DFT results

InAlBSb3 (space group No. 9) by DFT-PBEsol => volume 26.5 Å³ per atom
GeHf5N8 (space group No. 216) by DFT-PBEsol => electron effective mass 0.59 electron masses
Pd5AuBi (space group P4/mmm) by DFT-PBEsol => density of states within about 0.2 eV of the Fermi level 0.656 states/eV per atom, shear modulus (Hill average) 41.89 GPa, Young's modulus (Hill average) 115.2 GPa, elastic constant C11 183.0 GPa, elastic constant C12 137.3 GPa, elastic constant C13 138.8 GPa
wolframite-type MgWO4, +1% biaxial strain in the (001) plane, other dimensions held by M06-SX => theoretical band gap 5.55 eV; vs experiment: unstrained MgWO4 (wolframite, P2/c): band gap = 4.06 eV (direct, optical absorption)